DFT results

Within r²SCAN, Rb2KBi3O9 (P4/mmm) is found to have an rms electron velocity at the Fermi level of 2.63 10⁵ m/s, an unscreened plasma frequency along a of 2.48 eV, a plasma energy along the b direction of 2.48 eV and an unscreened plasma frequency along c of 2.45 eV.
Within r²SCAN, Ba<sub>2</sub>CdTaO<sub>6</sub> (Fm-3m) is found to have an rms electron velocity at the Fermi level of 3.27 10⁵ m/s.
eta′-Cu<sub>6</sub>Sn<sub>5</sub> was studied in r²SCAN, where its rms electron velocity at the Fermi level equals 8.47 10⁵ m/s, its unscreened plasma frequency along a equals 5.51 eV, its plasma energy along the b direction equals 5.65 eV and its unscreened plasma frequency along c equals 6.09 eV.
Within r²SCAN, Au<sub>5</sub>ZnSi (P4/mmm) is found to have an rms electron velocity at the Fermi level of 10.89 10⁵ m/s, an unscreened plasma frequency along a of 7.33 eV, a plasma energy along the b direction of 7.33 eV and an unscreened plasma frequency along c of 7.40 eV.
Within r²SCAN, Nb<sub>2</sub>O<sub>3</sub>F<sub>3</sub> (I2<sub>1</sub>3) is found to have an rms electron velocity at the Fermi level of 3.97 10⁵ m/s, an unscreened plasma frequency along a of 2.24 eV, a plasma energy along the b direction of 2.24 eV and an unscreened plasma frequency along c of 2.24 eV.
Ca<sub>2</sub>YNi (Cmcm) was studied in r²SCAN, where its rms electron velocity at the Fermi level equals 3.50 10⁵ m/s, its unscreened plasma frequency along a equals 2.94 eV, its plasma energy along the b direction equals 2.42 eV and its unscreened plasma frequency along c equals 3.05 eV.
Hf3Ti (P63/mmc) was studied in r²SCAN, where its rms electron velocity at the Fermi level equals 4.04 10⁵ m/s, its unscreened plasma frequency along a equals 3.77 eV, its plasma energy along the b direction equals 3.77 eV and its unscreened plasma frequency along c equals 3.68 eV.
Within r²SCAN, AlS<sub>2</sub> (R3m) is found to have an rms electron velocity at the Fermi level of 5.07 10⁵ m/s, an unscreened plasma frequency along a of 2.31 eV, a plasma energy along the b direction of 2.31 eV and an unscreened plasma frequency along c of 7.00 eV.